First-principles data

| Crystal | Case | Method | Remark | Decimal logarithm of the per-second rate for Cl hopping to another site over the lowest barrier, charge -1, at 100 °C | Decimal logarithm of the per-second rate for Cl hopping to another site over the lowest barrier, charge -1, at 250 °C | Decimal logarithm of the per-second rate for Cl hopping to another site over the lowest barrier, charge -1, at 400 °C |
|---|---|---|---|---|---|---|
| interstitial Cl in amorphous In-Ga-Zn-O with an In:Ga:Zn atomic ratio of 5:1:3 | mean across sites | HSE06 (relaxed in HSE06) + transition-state theory with r2SCAN prefactors | a learned potential made the glass; not checked against measurements; a lower hop is often missed; one hop doesn't show how mobile it is | -8.2 | -2.0 | 1.5 |